DFT results

We ran WC on Pd2AuIn (space group P4/mmm) and found that its K0 is 165 GPa. When Fe3Cu5 (space group P2/m) is calculated with MACE-MPA-0 (machine-learned potential), the K0 is 140 GPa. We ran PET-OMat-S (machine-learned potential) on Hf3Zr3Ge2Si (space group P-62m) and found that its K0 is 125 GPa. We ran DFT (r2SCAN) on SrLi4Ge3 (space group P4/mmm) and found that its K0 is 31 GPa. When ordered Sn0.2Ge0.7Si0.1 (space group Cm) is calculated with PET-OMAD-S (machine-learned potential), the K0 is 59 GPa. We ran PET-OMAD-S (machine-learned potential) on Y5CN4 (space group I4/m) and found that its K0 is 152 GPa. We ran DFT (PBEsol) on HfMgTi2Sb2 (space group I4mm) and found that its K0 is 93 GPa. When TiCo6Pt5 (space group Cmmm) is calculated with SevenNet-l3i5 (machine-learned potential), the K0 is 213 GPa. When CaCo2Sn7 (space group I4/mmm) is calculated with DFT (PBEsol), the K0 is 75 GPa. We ran DFT (r2SCAN) on FeCo2Ni (space group I-4m2) and found that its K0 is 207 GPa. When Nb11V (space group Cmmm) is calculated with DFT (r2SCAN), the K0 is 175 GPa. When Mg3Nb2S8 (space group C2/m) is calculated with SevenNet-l3i5 (machine-learned potential), the K0 is 51 GPa. When Al8P5Bi3 (space group Amm2) is calculated with PET-OMat-S (machine-learned potential), the K0 is 60 GPa. When Rb2LiMnH6 (space group P-3m1) is calculated with DFT (LDA), the K0 is 20 GPa. When GeGaBiSe (space group P3m1) is calculated with BLYP+D3 (remark: doubtful: it relaxed to a cell whose proportions differ from the given one's by over 8%), the K0 is 32 GPa. We ran MACE-MPA-0 (machine-learned potential) on FeNi4Zn2Sn (space group P4/mmm) (remark: not the ground state; doubtful: it relaxed to a cell whose proportions differ from the given one's by over 8%) and found that its K0 is 145 GPa. We ran DFT (PBEsol) on Ag5Au2 (space group I4/mmm) and found that its K0 is 134 GPa. We ran Stillinger-Weber (force field) on Zn3Se2Te (space group P3m1) and found that its K0 is 77 GPa. When ordered In0.25Ga0.75Sb0.25As0.75 (space group P3m1) is calculated with PET-OMat-S (machine-learned potential), the K0 is 51 GPa. We ran PET-OMAD-S (machine-learned potential) on Si3C2Ge (space group C222) and found that its K0 is 146 GPa. We ran PET-OMat-S (machine-learned potential) on Fe3Au5CoNi (space group Pm) and found that its K0 is 145 GPa. When La3Zn4Si2 (space group P-62m) is calculated with PET-OMAD-S (machine-learned potential), the K0 is 70 GPa. When ε-Mn4N is calculated with DFT (r2SCAN), the K0 is 113 GPa. When RhNi2Sn (space group P4/mmm) is calculated with PET-OMat-S (machine-learned potential), the K0 is 173 GPa.